Computed values

| Crystal | Case | Functional | Remark | Result |
|---|---|---|---|---|
| bare W(100) slab | one impact of a neutral 8 eV He atom, incident along the normal, on a line that passes 1.46 Å from W at the top and 1.59 Å from W at the top, slab at 0 K, at the moment of the greatest force on the projectile | r2SCAN molecular dynamics | one trajectory, not a mean | force acting on the projectile 9.7 eV/Å; projectile–W nearest-neighbor distance 1.49 Å; projectile depth coordinate measured from the host's highest atom (positive into the solid) 0.12 Å; instantaneous projectile kinetic energy 1.37 eV |
| adsorbate-free buckled-dimer Si(100)-p(2×2) surface | one impact of a neutral 25 eV Cl atom, snapshot at peak force on a projectile launched straight down at a 0 K slab, toward a spot 0.1 Å from the highest Si atom, on a line 0.10 Å from a top Si and 1.82 Å from another Si 1.4 Å below the top | r2SCAN molecular dynamics | one trajectory, not a mean | force acting on the projectile 67.1 eV/Å; projectile–Si nearest-neighbor distance 1.39 Å; projectile depth coordinate measured from the host's highest atom (positive into the solid) -1.26 Å; instantaneous projectile kinetic energy 8.41 eV |